Calculated properties

Calculations on chalcopyrite AgInSe2 [I-42d] (-1% biaxial strain in the (001) plane) with PET-OMat-S (machine-learned potential) yield a frequency of the lowest Γ-point optical mode (negative values denote imaginary frequencies) of 26.91 cm-1.
Calculations on Pb₂GeS₃ [P3m1] with MACE-MPA-0 (machine-learned potential) yield a frequency of the lowest Γ-point optical mode (negative values denote imaginary frequencies) of -104.7 cm-1.
With PET-OMat-S (machine-learned potential), we obtain for CoFeB₂ [Pmn2₁] a frequency of the lowest Γ-point optical mode (negative values denote imaginary frequencies) of 188.7 cm-1.
With SevenNet-0 (machine-learned potential), we obtain for ordered Ta₀.₅Nb₀.₅P [P3m1] (remark: doubtful: it relaxed to a cell whose proportions differ from the given one's by over 8%) a frequency of the lowest Γ-point optical mode (negative values denote imaginary frequencies) of -39.07 cm-1.
With PET-OMat-S (machine-learned potential), we obtain for a 2D slab of nickel(II) chloride (NiCl₂) (ε_biax = +1.2% in plane) a frequency of the lowest Γ-point optical mode (negative values denote imaginary frequencies) of 155.4 cm-1.
With MACE-MPA-0 (machine-learned potential), we obtain for ordered W₀.₅Mo₀.₅N [Cc] (remark: doubtful) a frequency of the lowest Γ-point optical mode (negative values denote imaginary frequencies) of 72.22 cm-1.
Calculations on rhombohedral BTO [R3m] (+1% uniaxial strain parallel to [0001]) with PBE yield a frequency of the lowest Γ-point optical mode (negative values denote imaginary frequencies) of 152.8 cm-1, a one-third of the trace of the high-frequency dielectric tensor of 5.425, an orientationally averaged refractive index in the long-wavelength limit of 2.329 and a n_e − n_o of -0.152. As measured, BaTiO3 (phase not stated) has a size of the birefringence of 0.061 (single crystal, at 546 nm, melt-grown, ferroelectric phase). As measured, unstrained BaTiO3 (P4mm) has an electronic permittivity of 5.4 and a refractive index of 2.365 (at 546 nm).
With PET-OMat-S (machine-learned potential), we obtain for 4H-silicon carbide [P6₃mc] (under biaxial strain of +2.25% in the (0001) plane, other dimensions fixed) a frequency of the lowest Γ-point optical mode (negative values denote imaginary frequencies) of 191.9 cm-1.
With Buckingham (force field), we obtain for titanium dioxide (TiO₂) [P3₂21] (biaxially strained by -1.6% in the (0001) plane) a frequency of the lowest Γ-point optical mode (negative values denote imaginary frequencies) of 50.37 cm-1.
With PET-OMat-S (machine-learned potential), we obtain for AuSrAs [P6₃/mmc] (biaxially strained by -3% in the (10-10) plane) a frequency of the lowest Γ-point optical mode (negative values denote imaginary frequencies) of 41.38 cm-1.
Calculations on BaFCl [P4/nmm] with CHGNet 0.3.0 (machine-learned potential) yield a frequency of the lowest Γ-point optical mode (negative values denote imaginary frequencies) of 66.52 cm-1.
With PBEsol, we obtain for InGa2N3 [I-4m2] (+1% uniaxial strain along [001]) a frequency of the lowest Γ-point optical mode (negative values denote imaginary frequencies) of 120.4 cm-1.